r2SCAN on r2SCAN+rVV10 geometries gives a surface Mo atom (bonded to 10 Mo, and to N of the adsorbate; 0.1 Å above the adsorbate-free surface's top heavy atom) beside intact adsorbed HNEtMe on clean Mo(110) (coverage 0.89 per nm²) a Mo Bader charge (ground state) of 0.20 e and a Mo Bader charge (core-hole state, incl. hole charge) of -0.24 e.